{"compound": "polar orthorhombic (Pca21) ZrO₂ with Sc on 12.5% of the cation sites and compensating vacancies on 3.12% of the O sites", "system": "(001) film, equibiaxial strain 0%, one SQS realization, cell contents Zr₂₈Sc₄O₆₂", "method": "r2SCAN+rVV10", "volume/cation [Å3]": 33.80, "average polar distortion amplitude per anion, measured from the fluorite positions [Å]": 0.215, "(σ_xx + σ_yy)/2 with z along the plane normal, tensile positive [GPa]": 0.0}
{"compound": "As-doped wurtzite AlN (4.17% anion substitution)", "system": "lowest unconstrained ferroelectric switching pathway identified for 48 f.u., Al₄₈N₄₆As₂ supercell, zero external stress", "method": "r2SCAN+rVV10", "V_TS per cation [Å3]": 21.81, "axial ratio c/a of the saddle-point configuration": 1.607, "calculated E_g (at the transition state) [eV]": 3.5}
{"compound": "polar Pca2₁ phase of ZrO₂ with 6.25 cat.% Sc and H on 3.12% of anion sites", "system": "cell relaxed to zero stress, single Zr₃₀Sc₂O₆₂H₂ SQS, lowest-energy polarization inversion path found with no imposed uniformity, 32 f.u.", "method": "r2SCAN+rVV10", "V_TS per cation [Å3]": 33.81, "calculated E_g (at the transition state) [eV]": 4.5}
{"compound": "zinc blende GaN with Ca on 4.17% of the cation sites and Ge on 4.17% of the cation sites", "system": "stress-free, one quasi-random Ga44Ca2Ge2N48 cell", "method": "r2SCAN+rVV10", "volume/cation [Å3]": 23.04}
{"compound": "polar orthorhombic (Pca21) HfO₂ with Gd on 6.25% of the cation sites and compensating vacancies on 1.56% of the O sites", "system": "(111) film, in-plane biaxial strain 0%, a single quasi-random Hf₃₀Gd₂O₆₃ configuration, best (lowest) unconstrained path found for reversing P in 32 f.u.", "method": "r2SCAN+rVV10", "remark": "4f levels left out", "V_TS per cation [Å3]": 33.54, "calculated E_g (at the transition state) [eV]": 4.8}
{"compound": "polar orthorhombic (Pca21) Hf₀.₅Zr₀.₅O₂ with Ba on 3.12% of the cation sites and compensating vacancies on 1.56% of the O sites", "system": "(001) thin film, in-plane biaxial strain +2%, one Zr₁₆Hf₁₅BaO₆₃ quasirandom supercell, homogeneous ferroelectric switching with the path passing through the tetragonal polymorph", "method": "r2SCAN+rVV10", "remark": "the tetragonal structure is no minimum here, so the path may pass by others", "V_TS per cation [Å3]": 35.01, "calculated E_g (at the transition state) [eV]": 4.5}
{"compound": "titanium-doped Hf₀.₂₅Zr₀.₇₅O₂ in the polar Pca2_1 phase, Ti on 6.25% of cation sites", "system": "fully relaxed, single Zr₂₃Hf₇Ti₂O₆₄ SQS", "method": "r2SCAN+rVV10", "volume/cation [Å3]": 33.43, "average polar distortion amplitude per anion, measured from the fluorite positions [Å]": 0.281}
{"compound": "antipolar orthorhombic (Pbca) HfO2 with Y on 6.25% of the cation sites and compensating vacancies on 1.56% of the O sites", "system": "clamped to the polar phase's (001) plane at -1% biaxial strain, in its own lowest orientation, one quasi-random Hf30Y2O63 cell", "method": "r2SCAN+rVV10", "volume/cation [Å3]": 32.98, "(σ_xx + σ_yy)/2 with z along the plane normal, tensile positive [GPa]": -3.8}
{"compound": "tin-doped ZrO₂ in the polar Pca2_1 phase, Sn on 6.25% of cation sites", "system": "(111) film, in-plane biaxial strain -2%, a single quasi-random Zr₃₀Sn₂O₆₄ configuration, best (lowest) unconstrained path found for reversing P in 32 f.u.", "method": "r2SCAN+rVV10", "V_TS per cation [Å3]": 33.28, "calculated E_g (at the transition state) [eV]": 4.3}
{"compound": "polar orthorhombic (Pca21) ZrO₂ with Ba on 6.25% of the cation sites and compensating vacancies on 3.12% of the O sites", "system": "(001) film, in-plane biaxial strain 0%, a single quasi-random Zr₃₀Ba₂O₆₂ configuration, best (lowest) unconstrained path found for reversing P in 32 f.u.", "method": "r2SCAN+rVV10", "V_TS per cation [Å3]": 34.42, "calculated E_g (at the transition state) [eV]": 4.2}
{"compound": "B-La co-doped wurtzite AlN with 4.17% B and 4.17% La on the cation sites", "system": "cell relaxed to zero stress, single Al₄₄B₂La₂N₄₈ SQS, lowest-energy polarization inversion path found with no imposed uniformity, 48 f.u.", "method": "r2SCAN+rVV10", "V_TS per cation [Å3]": 21.52, "axial ratio c/a of the saddle-point configuration": 1.603, "calculated E_g (at the transition state) [eV]": 3.5}
{"compound": "polar orthorhombic (Pca21) HfO2 with Y on 12.5% of the cation sites and compensating vacancies on 3.12% of the O sites", "system": "clamped to the polar phase's (001) plane at +2% biaxial strain, in its own lowest orientation, one quasi-random Hf28Y4O62 cell", "method": "r2SCAN+rVV10", "volume/cation [Å3]": 34.50, "(σ_xx + σ_yy)/2 with z along the plane normal, tensile positive [GPa]": 5.1}